Computed values

r²SCAN+rVV10 gives Hf(OEt)4 adsorbed on TiN(111), with a full layer of NH in the places of the next N (coverage 0.68 per nm², intact) (remark: not checked against measurements; an idealized termination; counts from the monomer, though the vapour can be largely dimers) an E$_{ad}$ (negative values indicate attraction to the surface) of -1.37 eV.
PBEsol (partly with r²SCAN force constants) + T-matrix and Boltzmann transport predicts that sodium incorporated on the gallium sublattice in β-gallium sesquioxide in C2/m (octahedral Ga site, charge -2, no free-carrier scattering, 1e20 defects/cm³) (remark: the same calculation in r2SCAN missed its lab check on dopants that give free carriers; the defect's scattering is probably a little low; the longest shear waves are probably too slow) has a mean defect scattering rate of 1 THz phonons of 0.40 ns⁻¹.
HSE06-D3(BJ)//r²SCAN+rVV10 predicts that HfCl4 adsorbed on a full inhibitor layer of butanoic acid (bound by nPrCOOH + NH2* → C4H7O2* + NH3; 4.3 per nm²) on amorphous Si$_3$N$_4$ with surface densities of 4.3 NH$_2$ and 4.3 NH per nm² (1.16 nm² cell) (remark: not checked against measurements; one patch of a glass that a learned potential made; the slab has a lower form) has an adsorption energy for molecular (undissociated) adsorption, negative if favourable of -1.33 eV.
LAK on r²SCAN geometries predicts that an O atom (bonded to 2 In and 1 Ga; 2.68 Å from the defect) at an O vacancy (charge 0; the missing O was bonded to 1 In, 1 Ga and 1 Zn; nearest metals In at 1.6 Å, Ga at 1.6 Å, Zn at 2.7 Å, Zn at 3.1 Å and Ga at 3.4 Å) in amorphous InGaZnO$_4$ (remark: such values missed their lab check; a learned potential made the glass) has a ¹⁷O quadrupole coupling C_Q (eQV_zz/h) of 4.15 MHz.
harmonic transition-state theory on rev-vdW-DF2 gives the reaction Hf(N(CH3)2)2* → Hf(CH3NCH2)(N(CH3)2)* + H* on Hf/N-terminated HfN(100) (remark: this method missed its lab check on barriers; the program warned about an electronic state; the barrier may be too low, as DFT didn't follow the whole path) a log10 of the forward rate constant in s⁻¹ at 200 °C of 8.0, a log10 of the forward rate constant in s⁻¹ at 300 °C of 8.8, a log10 of the forward rate constant in s⁻¹ at 400 °C of 9.4 and a log10 of the backward rate constant in site⁻¹ s⁻¹ at 300 °C and unit coverages of 7.5.
ωB97M-V//ωB97X-D3(BJ) gives gaseous GaMe(OMe) (name: methoxo(methyl)gallium) (remark: not checked against measurements) an IE_v of 7.62 eV, an adiabatic ionization energy of 6.56 eV, an E(neutral) − E(anion) with both at the neutral equilibrium geometry of 1.02 eV, an adiabatic electron affinity of 1.47 eV and an anion VDE of 1.72 eV.
HSE06 gives the gold–carbon complex ($\mathrm{Au_{Si}}$–$\mathrm{C_{i}}$) in diamond cubic elemental silicon in Fd-3m (charge -2, spin 1/2, about Cs symmetry, nucleus: Si with 1 C at 1.86 Å, 3 Si at 2.30 to 2.49 Å and 1 Au at 2.42 Å, 1.86 Å from the atom with the most spin) (remark: the isotropic part lacks core polarization) an isotropic ²⁹Si hyperfine parameter A$_{iso}$ of 33.0 MHz and a b(²⁹Si) (A∥ = a + 2b) of -0.73 MHz.
transition-state theory on optB88-vdW//r²SCAN+rVV10 gives the reaction C3H9OSi* + H2O → C3H10OSi + OH* at a full inhibitor layer of (diethylamino)trimethylsilane (bound by SiMe3(NEt2) + H* → SiC3H9* + C4H11N; 2.5 per nm²) on amorphous HfO$_2$ surface with an OH density of 6.7 nm⁻² (1.19 nm² cell, gas at 10 Pa) (remark: r2SCAN+rVV10 missed its lab check on layers' densities and losses; one patch of a glass that a learned potential made) an Arrhenius activation energy of the surface reaction starting from the adsorbed state at 250 °C of 0.77 eV, a decadic logarithm of the rate coefficient in s⁻¹ for reaction out of the adsorbed state at 250 °C of 4.6, a log10 k$_r$ (reverse reaction, k$_r$ in s⁻¹) at 250 °C of 12.3 and a log10 of the fraction of impinging molecules that react at 250 °C of -4.5.